r2SCAN with half a core hole run on glassy InGaZnO₄, O atom (neighbours Ga at 1.87 Å (which has 4 O), In at 2.09 Å (6 O), In at 2.13 Å (5 O), Zn at 2.31 Å (5 O)), defect-free, quenched sample 7, rearranged to a lower form, 1 eV broadening, energy scale calibrated to ZnO's measured peak (remark: such values missed their lab check; a learned potential made the glass) finished: O K-edge absorption onset at a cross section of 0.25 Mb = 532.28 eV, centroid energy of the O K-edge absorption spectrum between 528 and 548 eV = 538.85 eV, O K-edge XAS peak position (1st of 2 peaks) = 534.0 eV, hν at the 2nd of 2 O K-edge absorption maxima = 538.4 eV